Calculated properties

- NiZrGe2 (Pmn21, #31), (100) facet, film thickness 3.9 Å: PBEsol vacuum work function 4.54 eV
- Fe2Cr (P-3m1, #164), (10-10) facet, film thickness 13.7 Å: RPBE (remark: doubtful) vacuum work function 4.28 eV
- NiRuMo (C2/m, #12), (001) facet, film thickness 12.0 Å: r2SCAN vacuum work function 4.82 eV
- MoGeSi (Cmmm, #65), (010) facet, film thickness 16.2 Å: PBEsol vacuum work function 4.38 eV
- NbTiSi4 (F222, #22), (110) facet, film thickness 8.3 Å: PW91 vacuum work function 4.23 eV
- NaAs (P212121, #19), (100) facet, film thickness 8.9 Å: PBEsol vacuum work function 3.44 eV
- Mo2WSi6 (C222, #21), (001) facet, film thickness 6.6 Å: PBE vacuum work function 4.22 eV
- AgAl3 (Pm-3m, #221), (111) facet, film thickness 9.4 Å: RPBE vacuum work function 3.83 eV
- Nb5CN4 (I4/m), (110) surface, 19.7 Å film: PBEsol vacuum work function 3.27 eV
- VO2, slab model of the (100) surface, ~11 Å thick, outermost O replaced by S: vdW-DF2 vacuum work function 5.98 eV
- L12 NiAu3 (Pm-3m), (111) surface, 9.1 Å film: PBEsol vacuum work function 5.31 eV
- NbHfC2, slab model of the (11-20) surface, ~8 Å slab cut parallel to {110} of the cubic parent structure, with V occupying the outermost Nb sites: PBE vacuum work function 3.81 eV
- Zn2BaAs2, slab model of the (101) surface, thickness ≈ 12 Å, indices referred to the ordered cell, Bi substituted for the outermost As: PBE vacuum work function 3.58 eV
- L21 AlMn2V, (110) facet, film thickness 10.1 Å: PBE (remark: doubtful) vacuum work function 4.78 eV
- VN (P63/mmc, #194), (11-20) facet, film thickness 6.9 Å: PBE vacuum work function 3.79 eV [measured: VN (Fm-3m): work function 3.56 eV]
- RhGe (Pnma, #62), (001) facet, film thickness 13.0 Å: PBE vacuum work function 4.48 eV
- FeTeS (Pmn21, #31), (010) facet, film thickness 14.6 Å: PBE (remark: doubtful) vacuum work function 4.97 eV
- MoTa, slab model of the (010) surface, ~14 Å slab cut parallel to {110} of the cubic parent structure, with Nb occupying the outermost Ta sites: BLYP vacuum work function 4.17 eV
- MoWNbS6 (Cm, #8), isolated sheet, thickness of 2 layers: LDA vacuum work function 6.11 eV
- Cu3Sb, slab model of the (100) surface, ~9 Å thick, outermost Cu replaced by Ag: optB88-vdW vacuum work function 4.63 eV
- Al4Li9 (P-1, #2), (110) facet, film thickness 4.3 Å: PBEsol vacuum work function 3.01 eV
- ReMoSe4 (C2/m, #12), isolated sheet, thickness of 2 layers: PBE+D3(BJ) vacuum work function 4.16 eV
- HfNbCN (P4/mmm), (110) surface, 4.5 Å film: PBE vacuum work function 2.88 eV
- CoMn (P-6m2, #187), (11-20) facet, film thickness 4.9 Å: WC (remark: doubtful) vacuum work function 4.28 eV